Simulation summary

[mBEEF] Ta2Mo5 intermetallic (R-3m), (10-10) in-plane biaxial strain of +2%: D(E) averaged from about 0.2 eV below to about 0.2 eV above EF = 0.468 states/eV per atom